Simulation summary

MoO3 (I23) | r2SCAN+U | strongest infrared line 731 cm⁻¹ | strength of the strongest infrared line 5988 km/mol per formula unit | strength per volume of all the infrared lines 143.89 km/mol per Å³ | share of the strongest infrared line in the strength of all 78 % | highest vibration at Γ, without the longitudinal shift 1005 cm⁻¹ [lab value: MoO3 (Pnma): highest zone-centre phonon 1000 cm⁻¹ (298 K, b_u Mo-O1 stretch, infrared spectroscopy)]